Simulation summary

We ran r2SCAN meta-GGA on Sc2AuC (space group #194) and found that its reflectance at 450 nm is 55 %, its reflectance at 550 nm is 53 %, its reflectance at 633 nm is 48 % and its reflectance at 650 nm is 47 %.